r2SCAN ΔSCF on r2SCAN+rVV10 geometries run on fluorinated (0001)-oriented α-Al2O3 slab with 15.3 F atoms per nm² in bridging positions, surface Al atom (bonded to 2 F and 3 O, and to O of the adsorbate; 0.8 Å below the adsorbate-free surface's top heavy atom; one of 2 alike) beside reacted atomic O (turned into FO (with F from the slab, on Al)), surface coverage 0.73 nm⁻² (remark: its lab check passed, but had no case like this; its calibration, in a metal, may not carry over; other products may be lower) finished: core-level Al 2p3/2 binding energy (from the vacuum level of the adsorbate-free surface, calibrated to one measured line) = 81.55 eV
PBEsol ΔSCF on r2SCAN+rVV10 geometries run on bare, unpassivated (110) NiAl, surface Al atom (bonded to 6 Ni and 3 Al, and to Cl of the adsorbate; 0.2 Å above the adsorbate-free surface's top heavy atom; one of 4 alike) beside reacted SnCl4 (split into Cl3Sn (on Al and Ni) and Cl (on Al and Ni)), surface coverage 1.08 nm⁻² (remark: its lab check passed, but had no case like this; its calibration, in a metal, may not carry over; other products may be lower) finished: core-level Al 2p3/2 binding energy (from the Fermi level, calibrated to one measured line) = 72.83 eV